Simulation summary

compound & symmetry & case & functional & calculated band gap [eV] \\
\hline
cadmium magnesium oxide (CdMg$_{3}$O$_{4}$) & #8 & +1.8% [010]/[001] shear strain & PBE0@PBE & 4.0 \\